When hexagonal Tl2CaP2 (space group P63/mmc, hexagonal) is calculated with DFT (r2SCAN), the density is 6.47 g/cm3, the signed distance to the hull of all other phases (positive above) is 115 meV per atom, the energy of cohesion is 3.06 eV/atom and the DOS at the Fermi level is 0.04 per eV per atom.
We ran r2SCAN, with a core hole on monoclinic ordered Cs0.5Li0.5F (space group C2/c, monoclinic) (element: Cs) and found that its mean Cs 3d5/2 BE (with core hole) is 721.92 eV and its site-to-site spread in Cs 3d5/2 binding energy (max − min) is 0.00 eV.